Calculated properties

[DFT-HSE06] GaN, gallium-site strontium (Sr_{Ga}), charge 0, spin 1/2, about Cs symmetry, nucleus: Sr with 5 N at 2.31 to 3.05 Å, part of the defect, 2.32 Å from the atom with the most spin (remark: the isotropic part lacks core polarization): isotropic ⁸⁷Sr hyperfine coupling constant = -9.18 MHz, dipolar hyperfine coupling constant T of ⁸⁷Sr (A∥ = a_iso + 2T) = -13.3 MHz
[r2SCAN on HSE06 geometries] monoclinic ZrO2, zirconium-site strontium (Sr_{Zr}), charge -1, spin 1/2, about C1 symmetry, nucleus: Sr with 7 O at 2.29 to 2.49 Å, part of the defect, 2.38 Å from the atom with the most spin (remark: this charge is never the stable one; the isotropic part lacks core polarization): isotropic ⁸⁷Sr hyperfine coupling constant = -21.8 MHz, dipolar hyperfine coupling constant T of ⁸⁷Sr (A∥ = a_iso + 2T) = -5.51 MHz
[DFT-HSE06] antiferrodistortive TiSrO3, aluminum–vacancy defect pair (Al_{Ti}–v_{O}), charge +2, spin 1/2, on the O site with 4 Sr and 2 Ti at a mean 2.49 Å, about C1 symmetry, nucleus: Sr with 12 O at 2.65 to 2.91 Å, 2.79 Å from the atom with the most spin (remark: some of the distortion may be the host's own; the isotropic part lacks core polarization): isotropic ⁸⁷Sr hyperfine coupling constant = 4.06 MHz, dipolar hyperfine coupling constant T of ⁸⁷Sr (A∥ = a_iso + 2T) = 0.25 MHz